Calculated properties

* Mo(110), with half a layer of O in threefold hollows (2×1), then modified (added F: 7.2 per nm²), recoil ejection of F from the surface, kick along the outward normal to the F atom, which has 3 F-Mo bonds to the surface and lies 0.02 Å below the highest atom, 1.12 nm² cell at 0 K, one trajectory after a recoil of 5.287 eV: r²SCAN molecular dynamics increase in potential energy at t = 7.6 fs 1.02 eV, increase in potential energy at t = 16.56 fs 2.46 eV, increase in potential energy at t = 25.85 fs 3.37 eV, increase in potential energy at t = 39.94 fs 3.95 eV, increase in potential energy at t = 56.84 fs 4.20 eV
* amorphous InZnO_x (In/Zn = 5/1), O atom (bonded to 4 In; 2.80 Å from the defect) at an O vacancy (charge 0; the missing O was bonded to 3 In and 1 Zn; nearest metals In at 2.0 Å, In at 2.2 Å, In at 2.5 Å, Zn at 3.3 Å and In at 3.5 Å): LAK on r²SCAN geometries (remark: such values missed their lab check; a learned potential made the glass; it may ionize in a larger cell) ¹⁷O C_Q -1.77 MHz
* clean Al(111) single-crystal surface, ordered monolayer of the thiol C10H5F17S (R-SH → RS* + ½ H2, R = 1H,1H,2H,2H-perfluorodecyl), grafting density 3.63 molecules/nm², 1 per simulation cell: BEEF-vdW on rev-vdW-DF2 geometries (remark: not checked against measurements) φ (uncoated substrate) 4.28 eV
* O vacancy with added F near the interface of orthorhombic HfO2(100) on amorphous SiO2, 0.7 Å beyond interface 1, inside orthorhombic HfO2: HISS (remark: one site in one model; shallow levels aren't counted) q_stable at E_F = E_VBM of orthorhombic HfO2 1 e, stable charge state (E_F at CBM of orthorhombic HfO2) -1 e
* wurtzite gallium nitride, Li–Fe complex (Li_i–Fe_Ga), charge 0, Cs symmetry, local vibrational mode: the 2nd highest of 6, mostly of atoms other than the defect's Li: HSE06 at r²SCAN's lattice (remark: may lie within the host's longitudinal optical band) harmonic wavenumber ν̃ 751 cm-1
* hydroxylated bixbyite In2O3(111), with 3.4 bridging OH per nm², O atom (in C2H6InO3; bonded to 2 O) of the adsorbed product of the step O-InMe2* + O3 → O-InMe(CH2-OOOH)* (earlier: InMe3 binds at O-H and loses Me as CH4), coverage 0.56 per nm²: r²SCAN ΔSCF on r²SCAN+rVV10 geometries (remark: its lab check passed, but had no case like this; the product may have lower forms) O 1s BE shift from the substrate line (initial-state part only) 4.73 eV
* amorphous SiO2 with surface densities of 2.1 OSi(CH3)3 and 2.1 OH per nm², C atom (in C7H6O; bonded to H, O and C, and to C of the surface) of reacted benzaldehyde (turned into C8H9O (with CH3 from the slab, on Si)), θ = 0.69 nm⁻²: r²SCAN on r²SCAN+rVV10 geometries (remark: one small patch, and a learned potential made the glass; the surface is metastable, as it has a lower form; other products may be lower) ground-state q_Bader(C) 0.54 e, net Bader charge of the core-ionized carbon atom, core-hole charge included -0.55 e, number of electrons gained by the adsorbate on core-hole formation from Bader analysis, which overestimates the charge transfer 0.62
* otherwise H-covered Si(001)-2×1, band of the antisymmetric deformation of GeH3 bonded to Ge (2 modes per cell) at the reacting site after the step Ge2H6(g) → Ge2H5* + H* (at the two atoms of one dimer (bare Ge and bare Ge)), 2.4 nm² cell: r²SCAN+rVV10 (remark: the product may have lower forms) intensity-weighted band center in the harmonic approximation 876 cm-1, vibrational wavenumber in the harmonic approximation with hydrogen exchanged for deuterium 623 cm-1
* bare α-Al2O3(0001), C atom (bonded to 3 H and N; one of 4 alike) of intact adsorbed SiMe2(NMe2)2, coverage 0.73 per nm²: r²SCAN ΔSCF on r²SCAN+rVV10 geometries (remark: not checked against measurements; at best metastable, as a reacted form is lower) C 1s CLS (ref.: C bonded to 3 H and 1 N in BDMADMS gas) 0.36 eV
* dissociation of adsorbed CH3CH2OH into CH3CH2O* and H* on Rh(111) bearing 1.3 hexafluoroacetylacetonate per nm², 1.57 nm² cell, hfac: hexafluoroacetylacetonate: rev-vdW-DF2 (remark: not checked against measurements) reaction energy for separately adsorbed reactants and products 0.01 eV
* arsenic vacancy with an added oxygen atom near the interface of Al2O3 deposited on cation-terminated In0.5Ga0.5As(001), distance into In0.5Ga0.5As from interface 1: 2.0 Å (upper cation-terminated (001) face of In0.5Ga0.5As, Al2O3 overlayer): DFT-HSE06 (remark: one site in one model; shallow levels aren't counted; includes a wider rearrangement of the stack) sole stable charge state within the In0.5Ga0.5As band gap 1 e
* hexagonal lanthana in P-3m1, trigonal, Ge–Al complex (Ge_La–Al_La), charge 0, spin 1/2, about C1 symmetry, nucleus: Ge with 3 O at 1.80 to 1.83 Å, part of the defect and with the most spin: PBEsol on HSE06 geometries (remark: this charge is never the stable one) ⁷³Ge NQCC (eQV_zz/h) -12.7 MHz, integrated spin magnetization in the atom's Voronoi volume 0.448 electrons
* Mg substituting for Al at the Σ5 (310)[001] symmetric tilt grain boundary in L12 Al3Sc, 0.95 solute atoms per nm²: DFT-PBEsol (remark: not checked against measurements) energy of segregation from the same kind of site in bulk Al3Sc to the most stable site (negative if bound) -0.32 eV
* initially unpassivated tantalum (110) surface with oxygen adsorbed to an areal density of 9.8 atoms/nm², removal of one surface atom as TaO2(g), 0.92 nm^2 surface supercell: r²SCAN+rVV10 (remark: not checked against measurements; an upper bound) lowest removal energy found among the sites, with any ligands supplied by the surface 8.70 eV
* near-interface oxygen interstitial in a-Al2O3/bixbyite-In2O3(001), 5.0 Å into the amorphous Al2O3 from interface 1, bonded to 2 Al + 1 O at charge 0, bonded to 3 Al at charge -2, Fermi level at the VBM of bixbyite In2O3, against O2 molecules: HISS (remark: one site in one model; its depth differs with its charge; not checked against measurements) formation energy of the defect with charge q = -1 4.10 eV, formation energy of the defect with charge q = -2 6.21 eV
* a Si dangling bond (backed by three Si) near the interface of HfO2 on Si(001), 0.7 Å into the Si from interface 2, the lower (001) face of Si against HfO2, total charge 0, reaction: Si• + HCl → Si-Cl + H: RPBE (remark: one path at one site in one model; not checked against measurements) reaction energy for infinitely separated reactants and products 1.03 eV
* Ta(CH3)3Cl2 adsorbed on Al-terminated Al3Ta(110) precovered with 17.2 H per nm², cell cross-section 1.4 nm^2: rev-vdW-DF2 (remark: the surface itself rearranges; the layer rearranges into a higher form than its reference, and a lower one may exist; the search may have missed a lower arrangement of the layer; may include a further rebuilding of the surface) Bader net charge Q_ads -0.21 e, ΔΦ (after minus before adsorption) -0.13 eV, highest harmonic vibrational frequency of the adsorbate 3015 cm-1
* formation of Ir(CH2CHCH2)(CO)2* and CO* from Ir(CH2CHCH2)(CO)3* on the (111) facet of Ir already carrying 5.6 CO* per nm², cell cross-section 1.61 nm^2: optB88-vdW//rev-vdW-DF2 (remark: the same calculation in rev-vdW-DF2 missed its lab check on clean surfaces' barriers; the barrier may be far too high, as the path may not begin at the reactant's lowest pose; the clean surface's value is doubtful; it binds differently on the clean surface) transition-state destabilization relative to the clean surface, both energies referenced to the gas (positive = less stable) 1.47 eV
* zinc blende indium phosphide in F-43m, cubic, Os replacing In (Os_In), charge +1, atom: In with 4 P at 2.55 to 2.64 Å, 4.1 Å from the defect: r²SCAN ΔSCF (remark: such values missed their lab check, which had only other elements; one k-point can split like atoms by about 0.3 eV) In 3d core-level shift relative to the perfect crystal 0.17 eV, In 3d BE shift due to initial-state effects, relative to the perfect lattice 0.24 eV, final-state relaxation contribution to the In 3d BE shift from the perfect-lattice value -0.07 eV
* chemisorbed atomic H on an Ru(10-15) surface carrying 1.2 × 10¹⁴ cyclohexa-1,3-diene molecules per cm², 1.69 nm² cell, chd: 1,3-cyclohexadiene: rev-vdW-DF2 (remark: this method missed its lab check on clean surfaces; the clean surface's cell may differ in width) ΔΔE_ads vs. clean surface (positive = weaker binding) 0.01 eV
* thermal ALD of NiAl on Al-terminated NiAl(100) from Ni(dmap)2, then Al(CH3)3, doses: 10 Pa for 2 s then 100 Pa for 10 s, with 5 s purges, dmap: 1-dimethylamino-2-propoxide: a mean-field microkinetic model on r²SCAN+rVV10//rev-vdW-DF2 (worse than guessing on published processes) (remark: this model missed its lab check; growth from the precursor alone may be false; the precursor already loosens a ligand as it lands; the model has no sink for the precursor's carbon, so any that stays limits growth; saturation is unsure, as dense layers rebuild the surface; no growth of NiAl, with solid C favoured; that may be false, as this functional puts deposition too far uphill; the co-reactant alone keeps depositing its own metal; a gap in growth may be false, as a full layer can jam in the model) net growth per cycle of aluminum at a deposition temperature of 300 °C 0.77 atoms/nm², net growth per cycle of nickel at a deposition temperature of 300 °C 0.00 atoms/nm²
* β-silicon nitride, Si–C complex (Si_N–C_N), charge -1, spin 1/2, on the N site with 3 Si at a mean 1.73 Å and the N site with 3 Si at a mean 1.73 Å, about C1 symmetry, nucleus: Si with 3 N at 1.73 to 1.74 Å and 1 Si at 2.19 Å, 3.55 Å from the atom with the most spin: DFT-HSE06 (remark: this charge is never the stable one; the isotropic part lacks core polarization) ²⁹Si A-tensor principal component of least magnitude -63.3 MHz, intermediate-magnitude principal value of the ²⁹Si hyperfine tensor -64.5 MHz, ²⁹Si A-tensor eigenvalue of greatest magnitude -73.2 MHz
* amorphous GaZnO_x (Ga/Zn = 1/2), Zn atom (with a share of the trapped electrons; neighbours O at 1.96, 2.04 and 2.10 Å; nearest metal Ga at 2.44 Å; 3.69 Å from the defect) at interstitial H (charge -1; as a hydroxyl; nearest metals Ga at 2.4 Å, Zn at 2.5 Å, Zn at 2.5 Å, Zn at 2.7 Å and Zn at 2.7 Å): HSE06 ΔSCF on r²SCAN geometries (remark: not checked against measurements; a learned potential made the glass; metals trap two of the electrons, and in HSE06 such forms are almost never as stable as charge +1; includes a lasting rearrangement of the glass; without the cell's charged background, about 0.2 eV higher per unit of positive charge) Zn 2p XPS binding energy shift vs. the mean over Zn atoms in the defect-free film 0.19 eV
* reaction of adsorbed H2O with adsorbed O to form 2 adsorbed OH on the Si/Ti-terminated (0001) surface of Ti5Si3: RPBE//rev-vdW-DF2 (remark: the program warned about an electronic state; an adsorbed atom has sunk below the surface; the barrier may be too low, as DFT didn't follow the whole path) E_TS − E_IS, with the reactants adsorbed separately as the initial state 0.63 eV